Simulation summary

amorphous-phase InGaZnO4, O atom (bonded to 1 Ga and 3 Zn; 3.17 Å from the defect) at an O vacancy (charge +2; the missing O was bonded to 3 In and 1 Zn; nearest metals Zn at 1.7 Å, In at 2.2 Å, In at 2.3 Å, Ga at 3.1 Å and Ga at 3.3 Å); HSE06 on r²SCAN geometries (remark: such values missed their lab check; a learned potential made the glass; includes a lasting rearrangement of the glass); quadrupole coupling C_Q of ¹⁷O: -3.29 MHz
amorphous In-Ga-Zn oxide (In:Ga:Zn = 1:2:1), O atom (bonded to 2 In, 1 Ga and 1 Zn at 2.00 to 2.12 Å), defect-free, quenched sample 2; r²SCAN with semicore states (remark: such values missed their lab check; a learned potential made the glass); quadrupole coupling C_Q of ¹⁷O: -2.65 MHz
amorphous mixed oxide of indium, gallium and zinc in the atomic proportions 4:1:1, O atom (bonded to 2 In, 1 Ga and 1 Zn; 2.91 Å from the defect) at interstitial H (charge +1; as a hydroxyl; nearest metals Ga at 2.4 Å, In at 2.6 Å, In at 2.6 Å, In at 2.9 Å and Ga at 3.2 Å); LAK on r²SCAN geometries (remark: such values missed their lab check; a learned potential made the glass; the sign means little, as η is near 1); quadrupole coupling C_Q of ¹⁷O: -4.08 MHz
amorphous mixed oxide of indium, gallium and zinc in the atomic proportions 2:2:1, O atom (bonded to 4 In; 3.72 Å from the defect) at interstitial H (charge -1; as a hydroxyl; nearest metals Zn at 2.5 Å, In at 2.7 Å, In at 2.8 Å, Ga at 2.9 Å and Zn at 2.9 Å); HSE06 on r²SCAN geometries (remark: such values missed their lab check; a learned potential made the glass; it may ionize in a larger cell; metals trap two of the electrons, and in HSE06 such forms are almost never as stable as charge +1; includes a lasting rearrangement of the glass); quadrupole coupling C_Q of ¹⁷O: -1.80 MHz
amorphous mixed oxide of indium, gallium and zinc in the atomic proportions 1:3:2, O atom (bonded to 2 Ga and 2 Zn; 2.97 Å from the defect) at an O vacancy holding two H (charge 0; as two H on metals; the missing O was bonded to 1 In, 1 Ga and 2 Zn; nearest metals Zn at 1.7 Å, Ga at 1.9 Å, Zn at 2.3 Å, In at 2.4 Å and Zn at 3.5 Å); LAK on r²SCAN geometries (remark: such values missed their lab check; a learned potential made the glass); quadrupole coupling C_Q of ¹⁷O: -2.51 MHz
amorphous mixed oxide of indium, gallium and zinc in the atomic proportions 3:1:2, O atom (neighbours Zn at 1.99 Å (which has 5 O), In at 2.06 Å (5 O), In at 2.19 Å (6 O); 2.74 Å from the defect) at interstitial H (charge -1; as H on metal; nearest metals Ga at 1.6 Å, In at 2.2 Å, Zn at 3.2 Å, Zn at 3.3 Å and Zn at 3.3 Å); r²SCAN (remark: such values missed their lab check; a learned potential made the glass; usually not the lowest form at this charge); quadrupole coupling C_Q of ¹⁷O: 4.76 MHz; field-gradient asymmetry η: 0.39
amorphous-phase In2O3, O atom (bonded to 4 In at 2.14 to 2.29 Å), melt-quench model no. 3, without defects; r²SCAN (remark: such values missed their lab check; a learned potential made the glass); quadrupole coupling C_Q of ¹⁷O: -1.94 MHz; field-gradient asymmetry η: 0.21